First-principles data

Crystal; System; Functional; Remark; Result
hydroxyl-covered m-HfO₂(1̄11) with terminal OH at 2.3/nm², bridging OH at 2.3/nm² and H₂O at 2.3/nm²; "Cl atom (in Cl3Si; bonded to Si, and to Hf of the surface; one of 2 alike) of reacted SiCl4 (split into Cl3Si (on Hf and O) and Cl (with no bond to the surface)), coverage 0.76 × 10¹⁴ cm⁻²"; r2SCAN ΔSCF on r2SCAN+rVV10 geometries; "its lab check passed, but had no case like this; other products may be lower"; core-level Cl 2p3/2 binding energy (from the vacuum level of the adsorbate-free surface, calibrated to one measured line) 204.11 eV
α-cristobalite SiO₂(101) with 4.9 NH₂ per nm²; etch step (*O)3Si(OH) + H2O(g) → (*O)2Si(OH)2 + *OH (H2O breaking the Si-O back bond), 1.63 nm² surface cell; HSE06-D3(BJ)//r2SCAN+rVV10 with a CCSD(T) cluster correction; "not checked against measurements; the surface is metastable, as it has a lower form"; "adsorption energy before reaction (negative if bound) -0.51 eV; reaction energy (from the separated reactants to the product) 0.05 eV"